First-principles data

* a-InGaZnO4 at a low density of 4.75 g/cm³, In atom (bonded to 4 O; to 5 O without the defect; 2.44 Å from the defect) at an O vacancy holding two H (charge 0; as two H on metals; the missing O was bonded to 2 In and 1 Ga; nearest metals Ga at 1.7 Å, In at 2.0 Å, In at 2.4 Å, Ga at 3.3 Å and Zn at 3.8 Å): r2SCAN (remark: not checked against measurements; a learned potential made the glass; with the core hole its sign may differ) initial-state ΔBE(In 1s) vs. the In mean in the defect-free film 0.39 eV, In 1s binding energy shift in the initial-state approximation, relative to the same atom without the defect 0.52 eV